r2SCAN+rVV10 run on W2MoO9 (Cmmm) (remark: doubtful) finished: electron effective mass = 0.26 electron masses
PBE run on NiAs-type CrSb (P63/mmc), (11-20) surface, 8.0 Å film finished: surface energy = 1.00 J/m²
PBE run on Sr4As2O (I4/mmm) finished: calculated smallest direct gap = 1.168 eV
PBE run on LaCsNF (R3m) (remark: without LO-TO splitting) finished: highest zone-center phonon = 400 cm⁻¹